Computed values

formula; case; functional; remark; nuclear quadrupole coupling constant C_Q of ¹⁷O [MHz]; quadrupole asymmetry parameter η
amorphous InGaZnO4 of low density (5.24 g/cm³); "O atom (bonded to 2 In and 1 Ga; to 3 In and 1 Ga without the defect; 3.06 Å from the defect) at an O vacancy (charge 0; the missing O was bonded to 2 In and 1 Ga; nearest metals In at 1.7 Å, In at 1.8 Å, Ga at 2.2 Å, Ga at 2.9 Å and In at 3.4 Å)"; r²SCAN; "such values missed their lab check; a learned potential made the glass"; 4.95; 0.52